DFT results

* NaCl-type TlBr: r²SCAN+rVV10 and r²SCAN strongest infrared line 64 cm-1, strongest infrared line's intensity 186 km/mol, total infrared intensity 186 km/mol, highest polar longitudinal frequency 115 cm-1; vs expt.: TlBr (Pm-3m): zone-centre LO phonon 101 cm⁻¹ (infrared reflectivity oscillator fit)
* orthorhombic Cs₂MnV₂O₆Br₂ (Cmm2): r²SCAN+U and HSE06 static dielectric constant 13.0
* SrV2O6 (P-31m), electrons: HSE06 + spin-orbit coupling Seebeck coefficient at 300 K (doping 1e+18 per cm³) -700 μV/K, Seebeck coefficient at 300 K (doping 1e+19 per cm³) -502 μV/K, Seebeck coefficient at 300 K (doping 1e+20 per cm³) -303 μV/K, Seebeck coefficient at 300 K (doping 1e+21 per cm³) -110 μV/K
* monoclinic AgPtTeO₆ (C2/c), at T = 600 K: DFT-r2SCAN cubic forces at classical thermal displacements percent of harmonic 20, four phonon percent of heat carrying phonons scattering 14, tunnelling percent of conductivity 8
* cubic MgTiIrGa (F4̄3m): DFT-r2SCAN largest shear thickness coupling k2 1.0 %, largest clamped film e31f 0.60 C/m², largest harvesting figure 1.1 GPa
* orthorhombic CaTaO₂N (Pmc2₁), electrons in the conduction band: r²SCAN + spin-orbit coupling Seebeck coefficient at 600 K (doping 1e+18 per cm³) -630 μV/K, Seebeck coefficient at 600 K (doping 1e+19 per cm³) -434 μV/K, Seebeck coefficient at 600 K (doping 1e+20 per cm³) -257 μV/K, Seebeck coefficient at 600 K (doping 1e+21 per cm³) -127 μV/K
* Ag2HgSiO4 (Fmm2), electrons: r²SCAN + spin-orbit coupling (remark: The undoped crystal's own electrons and holes change the coefficient by 10 μV/K or more up to 10¹⁹ per cm³ at 300 K, up to 10¹⁹ at 600 K and up to 10²⁰ at 900 K, and the second set's often at heavier doping and lower temperature too. Those values hang on the gap, and on giving electrons and holes the same relaxation time. r2SCAN usually makes a gap too narrow. HSE06 gives these bands a gap of 1.09 eV) Seebeck coefficient at 300 K (doping 1e+18 per cm³) -94 μV/K, Seebeck coefficient at 300 K (doping 1e+19 per cm³) -114 μV/K, Seebeck coefficient at 300 K (doping 1e+20 per cm³) -48 μV/K
* BiInO3 (Pcca), holes: r²SCAN + spin-orbit coupling Seebeck coefficient at 600 K (doping 1e+18 per cm³) 780 μV/K, Seebeck coefficient at 600 K (doping 1e+19 per cm³) 581 μV/K, Seebeck coefficient at 600 K (doping 1e+20 per cm³) 384 μV/K, Seebeck coefficient at 600 K (doping 1e+21 per cm³) 189 μV/K
* monoclinic FeSn(PO₄)₂ (P2₁/m), at T = 600 K: r²SCAN+U cubic forces at classical thermal displacements percent of harmonic 18, four phonon percent of heat carrying phonons scattering 14, tunnelling percent of conductivity 14
* triclinic Lu₃Y₅O₁₂ (P1): DFT-r2SCAN (remark: signs depend on the cell's orientation) second-harmonic coefficient (d14) -0.02 pm/V, second-harmonic coefficient (d31) 0.01 pm/V, second-harmonic coefficient (d33) 0.01 pm/V, second-harmonic coefficient (d32) 0.00 pm/V
* orthorhombic CdBe₂Se₃ (Fdd2), at T = 300 K: DFT-r2SCAN cubic forces at classical thermal displacements percent of harmonic 18, four phonon percent of heat carrying phonons scattering 8, tunnelling percent of conductivity 4
* tetragonal Sr₄Zr₃O₁₀ (I4/mmm), hole transport: r²SCAN + spin-orbit coupling highest power factor over relaxation time (300 K) 13 ×10¹⁰ W/(m K² s), highest power factor over relaxation time (600 K) 27 ×10¹⁰ W/(m K² s), highest power factor over relaxation time (900 K) 36 ×10¹⁰ W/(m K² s)
* Mg2Cu3Si (P63/mmc): DFT-r2SCAN resistivity at 300 K (a) 10 μΩ cm, resistivity at 300 K (c) 4.4 μΩ cm
* monoclinic Cu₂ZnSiTeSe₃ (Cm): DFT-r2SCAN (remark: without LO-TO splitting) highest zone-center phonon frequency 390 cm-1
* CuGaCl4 (P-42c), electrons: HSE06 + spin-orbit coupling Seebeck coefficient at 600 K (doping 1e+18 per cm³) -494 μV/K, Seebeck coefficient at 600 K (doping 1e+19 per cm³) -298 μV/K, Seebeck coefficient at 600 K (doping 1e+20 per cm³) -125 μV/K
* type-I clathrate Si (Pm3̄n): DFT-r2SCAN (remark: without LO-TO splitting) highest zone-center phonon frequency 484 cm-1; vs expt.: Si (Fd-3m): highest zone-centre phonon 523 cm⁻¹ (298 K, Raman scattering)
* trigonal MnSnTeO₆ (P3̄1c): r²SCAN+U rms displacement at 298 K (Mn, c) 0.083 Å, rms displacement at 298 K (Mn, perpendicular to c) 0.085 Å, rms displacement at 298 K (Sn, c) 0.082 Å, rms displacement at 298 K (Sn, perpendicular to c) 0.058 Å, rms displacement at 298 K (Te, c) 0.066 Å, rms displacement at 298 K (Te, perpendicular to c) 0.055 Å
* orthorhombic BaRhF₅ (P2₁2₁2₁), at T = 600 K: DFT-r2SCAN lattice thermal conductivity 0.87 W/(m K), isotopically pure lattice thermal conductivity 0.87 W/(m K), lattice thermal conductivity in 100 nm grains 0.83 W/(m K), lattice thermal diffusivity 0.31 mm²/s, isochoric heat capacity 2.79 MJ/(m³ K), heat capacity weighted anharmonic linewidth percent of frequency 7.8
* γ-Ca₂SiO₄ (Pnma), electrons in the conduction band: r²SCAN + spin-orbit coupling highest power factor over relaxation time (300 K) 3.1 ×10¹⁰ W/(m K² s), highest power factor over relaxation time (600 K) 8.7 ×10¹⁰ W/(m K² s), highest power factor over relaxation time (900 K) 15 ×10¹⁰ W/(m K² s)
* NdTm3S6 (P21/m), at 600 K: DFT-r2SCAN frequency below which heat is carried in 100 nm grains (50%) 54 cm-1, frequency below which heat is carried in 100 nm grains (90%) 111 cm-1
* benitoite (BaTiSi₃O₉): DFT-r2SCAN (remark: signs depend on the cell's orientation) Pockels coefficient (r22) -2.07 pm/V
* tetragonal NdBi₂O₄I (P4/mmm): DFT-r2SCAN mean phonon frequency (Nd) 138 cm-1, mean phonon frequency (Bi) 107 cm-1, mean phonon frequency (O) 370 cm-1, mean phonon frequency (I) 69 cm-1
* NaSm3SiS7 (P63): DFT-r2SCAN (remark: signs depend on the cell's orientation) second-harmonic coefficient (d33) 3.13 pm/V, second-harmonic coefficient (d31) 0.68 pm/V
* tetragonal Sr₂AgCuO₄ (P4/mmm), electrons in the conduction band: HSE06 + spin-orbit coupling Seebeck coefficient at 600 K (doping 1e+18 per cm³) 29 μV/K, Seebeck coefficient at 600 K (doping 1e+19 per cm³) 29 μV/K, Seebeck coefficient at 600 K (doping 1e+20 per cm³) 29 μV/K, Seebeck coefficient at 600 K (doping 1e+21 per cm³) 14 μV/K